Computed values

r²SCAN with HSE06's shift run on amorphous Si23Sb5S62Te10 (remark: a learned potential made the glass) finished: n at 1550 nm = 2.161
r²SCAN with HSE06's shift run on a-In0.14Te0.86 (remark: a learned potential made the glass) finished: n at 1550 nm = 4.741
r²SCAN with HSE06's shift run on a-Si0.38Te0.21Se0.41 (remark: a learned potential made the glass) finished: n at 1550 nm = 2.383
r²SCAN with HSE06's shift run on a-Ge0.35S0.65 (remark: a learned potential made the glass) finished: n at 1550 nm = 2.127
r²SCAN with HSE06's shift run on a-Si0.27Sb0.28Te0.1Se0.35 (remark: a learned potential made the glass) finished: n at 1550 nm = 3.633
r²SCAN with HSE06's shift run on amorphous Sb25As23Ge12Se40 (remark: a learned potential made the glass) finished: n at 1550 nm = 3.417
r²SCAN with HSE06's shift run on a-As0.49Sb0.16Se0.13S0.22 (remark: a learned potential made the glass) finished: n at 1550 nm = 3.299
r²SCAN with HSE06's shift run on a-In0.18As0.2Se0.62 (remark: a learned potential made the glass) finished: n at 1550 nm = 2.918